{"compound": "P-62m NaO(0001) covered by P-3m1 TiSe2(0001)", "method": "r²SCAN+rVV10", "remark": "this method failed a lab check: work of separation", "work of separation [J m⁻²]": 0.508}
{"compound": "Er2OsAl3", "space_group": "P63/mmc", "method": "r²SCAN", "formation energy from the elements [eV atom⁻¹]": -0.68}
{"compound": "Fm-3m Au(100) covered by Pm-3m TmIn3(100)", "method": "r²SCAN+rVV10", "work of separation [J m⁻²]": 2.69, "shortest nearest-neighbour distance across the interface [Å]": 2.70, "contact potential [eV]": -1.56}
{"compound": "junction between InxGa1−xP (x = 0.5) and In0.375Al0.5Ga0.125As0.9375P0.0625, (001) orientation, at the in-plane lattice constant of GaAs", "method": "HSE06+SOC", "band offset CBM(In0.375Al0.5Ga0.125As0.9375P0.0625) − CBM(In0.5Ga0.5P) [eV]": 0.0260, "band offset VBM(In0.5Ga0.5P) − VBM(In0.375Al0.5Ga0.125As0.9375P0.0625) [eV]": -0.325, "calculated band gap of In0.5Ga0.5P [eV]": 1.94, "calculated band gap of In0.375Al0.5Ga0.125As0.9375P0.0625 [eV]": 1.64}
{"compound": "Pnma NaMgF3(001)/Pbcn Rh2O3(010), fit 3", "method": "r²SCAN+rVV10 with HSE06 band edges", "band offset VBM(NaMgF3) − VBM(Rh2O3) [eV]": -4.44, "band offset CBM(NaMgF3) − CBM(Rh2O3) [eV]": 2.60}
{"compound": "P-3m1 Ta2C(10-10) on Pca21 HfO2(100)", "method": "r²SCAN+rVV10 with HSE06 band edges", "remark": "this method failed a lab check: a barrier's change between two metals on one substrate", "n-type Schottky barrier height [eV]": 1.08, "p-type Schottky barrier height [eV]": 4.96}
{"compound": "I-42d CuAlSe2(110) covered by P-4m2 AlGaAs2(100) [zincblende (110)]", "method": "r²SCAN+rVV10", "work of separation [J m⁻²]": 1.55, "shortest nearest-neighbour distance across the interface [Å]": 2.33, "interface dipole [eV]": -0.0451}
{"compound": "P63/mmc NiSb(10-10) covered by I4/mcm W5Si3(100)", "method": "r²SCAN+rVV10", "work of separation [J m⁻²]": 1.87, "shortest nearest-neighbour distance across the interface [Å]": 2.25, "contact potential [eV]": -0.436}
{"compound": "P4/mbm KAlF4(001) covered by Fm-3m Pt(100)", "method": "r²SCAN+rVV10", "shortest nearest-neighbour distance across the interface [Å]": 3.24, "interface dipole [eV]": 0.709}
{"compound": "R3m InSe(0001)/P312 SrGeTeO6(0001)", "method": "r²SCAN+rVV10 with HSE06 band edges", "band offset VBM(InSe) − VBM(SrGeTeO6) [eV]": 0.619, "band offset CBM(InSe) − CBM(SrGeTeO6) [eV]": -3.50}
{"compound": "Fm-3m NaF(100)/Fm-3m CaSe(100)", "method": "r²SCAN+rVV10 with HSE06 band edges", "band offset VBM(NaF) − VBM(CaSe) [eV]": -4.90, "band offset CBM(NaF) − CBM(CaSe) [eV]": 1.09}
{"compound": "Pt2B", "space_group": "P63/mmc", "method": "r²SCAN", "ρ [g/cm3]": 17.36, "energy relative to competing phases [meV atom⁻¹]": 91, "atomisation energy per atom [eV atom⁻¹]": 6.04, "density of states at the Fermi level [per eV per atom]": 0.60}
{"compound": "P4/nmm WO3(001) covered by P63mc GaN(11-20)", "method": "r²SCAN+rVV10", "work of separation [J m⁻²]": 0.652, "shortest nearest-neighbour distance across the interface [Å]": 1.96, "interface dipole [eV]": -0.269}
{"compound": "Pnma Mg2SiO4(100) on P63mc AlN(10-10)", "method": "r²SCAN+rVV10", "work of separation [J m⁻²]": 2.43, "shortest nearest-neighbour distance across the interface [Å]": 1.88, "interface dipole [eV]": -1.15}
{"compound": "R-3m CdCN2(01-12) covered by Fm-3m ThGe(100)", "method": "r²SCAN+rVV10", "remark": "this method failed a lab check: work of separation", "work of separation [J m⁻²]": 1.23}
{"compound": "junction between ZnTe and ZnxMg1−xTe (x = 0.75), (001) orientation, at the in-plane lattice constant of ZnTe", "method": "HSE06+SOC", "band offset CBM(Zn0.75Mg0.25Te) − CBM(ZnTe) [eV]": -0.00566, "band offset VBM(ZnTe) − VBM(Zn0.75Mg0.25Te) [eV]": 0.162, "calculated band gap of ZnTe [eV]": 1.99, "calculated band gap of Zn0.75Mg0.25Te [eV]": 2.14}
{"compound": "P4/nmm LaOF(101) covered by I41/amd Mg2NF(101), fit 4", "method": "r²SCAN+rVV10", "work of separation [J m⁻²]": 0.740, "shortest nearest-neighbour distance across the interface [Å]": 2.01, "interface dipole [eV]": 0.219}
{"compound": "Cu2As4S3Cl2 in bilayer form", "method": "r²SCAN+rVV10", "work of separation [J m⁻²]": 0.386, "tangential stiffness [GPa/nm]": 19.2, "z_min(upper-layer nuclei) − z_max(lower-layer nuclei) [Å]": 1.09}
{"compound": "R-3m RbSmS2(11-20)/Pm-3m SrTiO3(100)", "method": "r²SCAN+rVV10 with HSE06 band edges", "remark": "4f levels left out", "band offset VBM(RbSmS2) − VBM(SrTiO3) [eV]": 1.54, "band offset CBM(RbSmS2) − CBM(SrTiO3) [eV]": 1.30}
{"compound": "P63mc ZnO(0001)B covered by P-3m1 MgAl2C2(0001), fit 3", "method": "r²SCAN+rVV10", "work of separation [J m⁻²]": 2.90, "shortest nearest-neighbour distance across the interface [Å]": 1.81, "interface dipole [eV]": -1.77}
{"compound": "Pnma LaYO3(001) covered by Fm-3m Al(110), fit 3", "method": "r²SCAN+rVV10", "remark": "this method failed a lab check: work of separation", "work of separation [J m⁻²]": 1.54}
{"compound": "AlGaSb2(001) contacted by Cr3Si", "method": "r²SCAN", "specific interface energy γi [J m⁻²]": 2.07}
{"compound": "I41/a SrZnF4(001) covered by Fm-3m CoSi2(110)", "method": "r²SCAN+rVV10", "remark": "this method failed a lab check: work of separation", "work of separation [J m⁻²]": 0.641}
{"compound": "I4/mmm Ba2PbO4(001) on F-43m InP(100)", "method": "r²SCAN+rVV10", "work of separation [J m⁻²]": 1.01, "shortest nearest-neighbour distance across the interface [Å]": 2.14, "interface dipole [eV]": -2.35}
{"compound": "CdCl2 on MgAl2Se4", "method": "r²SCAN+rVV10", "Eb [meV/Å^2]": 9.96, "vertical distance between the layers [Å]": 3.48, "interface dipole [eV]": -0.0326}
{"compound": "R-3m RbLaSe2(0001)/I-42d CuPN2(100)", "method": "r²SCAN+rVV10 with HSE06 band edges", "band offset VBM(RbLaSe2) − VBM(CuPN2) [eV]": 0.938, "band offset CBM(RbLaSe2) − CBM(CuPN2) [eV]": 0.520}
{"compound": "P63mc MoN(10-10)/R-3m CaCN2(01-12) Schottky contact", "method": "r²SCAN+rVV10 with HSE06 band edges", "remark": "this method failed a lab check: a barrier's change between two metals on one substrate", "n-type Schottky barrier height [eV]": 2.03, "p-type Schottky barrier height [eV]": 2.82}
{"compound": "R-3m RbTbSe2(10-14) on P63/mmc MoTe2(0001)", "method": "r²SCAN+rVV10", "work of separation [J m⁻²]": 0.316, "shortest nearest-neighbour distance across the interface [Å]": 3.71, "interface dipole [eV]": -0.318}
{"compound": "P63/mmc K3Sb(0001) on R-3m Bi2Te3(0001)", "method": "r²SCAN+rVV10 with HSE06 band edges", "band offset VBM(K3Sb) − VBM(Bi2Te3) [eV]": 0.936, "band offset CBM(K3Sb) − CBM(Bi2Te3) [eV]": 1.54}
{"compound": "R-3c GaF3(0001) covered by P63/mmc MoTe2(0001)", "method": "r²SCAN+rVV10", "work of separation [J m⁻²]": 0.126, "shortest nearest-neighbour distance across the interface [Å]": 3.05, "interface dipole [eV]": -1.16}
{"compound": "F-43m ZnSe(110)/P63/mmc InGaO3(11-20)", "method": "r²SCAN+rVV10 with HSE06 band edges", "band offset VBM(ZnSe) − VBM(InGaO3) [eV]": 2.05, "band offset CBM(ZnSe) − CBM(InGaO3) [eV]": 1.10}
{"compound": "F-43m YPtSb(110)/P-3m1 HfS2(0001)", "method": "r²SCAN+rVV10 with HSE06 band edges", "band offset VBM(YPtSb) − VBM(HfS2) [eV]": 1.79, "band offset CBM(YPtSb) − CBM(HfS2) [eV]": 0.587}